First-principles data

Within derived from AMSET without the carriers' screening of phonons (r²SCAN's bands fitted to HSE06's, with spin-orbit coupling), and from the phonons' Boltzmann equation (r²SCAN+rVV10), Co4Sb9Sn3Y (space group R3) (temperature: 300, bands: hse06, carriers: electrons, doping: 19) is found to have a maximum n-type thermoelectric figure of merit at 300 K using the computed κL of 0.71. Within derived from AMSET without the carriers' screening of phonons (r²SCAN's bands fitted to HSE06's, with spin-orbit coupling), and from the phonons' Boltzmann equation (r²SCAN+rVV10), Sb2Sr4Te (space group I-42d) (temperature: 300) is found to have a maximum n-type thermoelectric figure of merit at 300 K using the computed κL of 0.20. CuOTl (space group P2_1/m) was studied in derived from AMSET without the carriers' screening of phonons (r²SCAN's bands fitted to HSE06's, with spin-orbit coupling), and from the phonons' Boltzmann equation (r²SCAN+U+rVV10), where its maximum n-type thermoelectric figure of merit at 300 K using the computed κL equals 1.25. AgCuInGaTe4 (space group I-4) was studied in derived from AMSET without the carriers' screening of phonons (r²SCAN's bands fitted to HSE06's, with spin-orbit coupling), and from the phonons' Boltzmann equation (r²SCAN+rVV10), where its maximum n-type thermoelectric figure of merit at 300 K using the computed κL equals 0.05. As2BaGeSn (space group P4_2mc) (temperature: 300, bands: hse06, carriers: electrons, doping: 19) was studied in derived from AMSET without the carriers' screening of phonons (r²SCAN's bands fitted to HSE06's, with spin-orbit coupling), and from the phonons' Boltzmann equation (r²SCAN), where its maximum n-type thermoelectric figure of merit at 300 K using the computed κL equals 0.37. Ag2GeTe4Zn (space group Pc) was studied in derived from AMSET without the carriers' screening of phonons (r²SCAN's bands fitted to HSE06's, with spin-orbit coupling), and from the phonons' Boltzmann equation (r²SCAN+rVV10), where its maximum n-type thermoelectric figure of merit at 300 K using the computed κL equals 0.35.